We ran r2SCAN on the (11-20) surface of BaAgBi (space group P63/mmc) (9.8 Å film) and found that its surface energy is 0.64 J/m2.
When the (11-20) surface plane of NbP (space group P-6m2) (d_slab = 6.6 Å) is calculated with PET-OMAD-S (machine-learned potential), the surface energy is 2.40 J/m2.